Simulation summary

We ran ωB97X-D3(BJ) on the gas-phase reaction between TiI4 and SiHCl yielding the insertion product Ti(SiHClI)I3 and found that its Hirshfeld charge on the Ti in the product is 0.17 e and its Hirshfeld charge on the Si in the product is 0.14 e.